Simulation summary

Compound & Method & Interface separation energy [J m-2] & d_min (film–substrate) [Å] & Interface dipole barrier [eV] \\
\hline
I4mm BaSrTi2O6(100) [perovskite (110)] on P21/c Pb2O3(100) & r²SCAN+rVV10 & 0.870 & 2.52 & -0.217 \\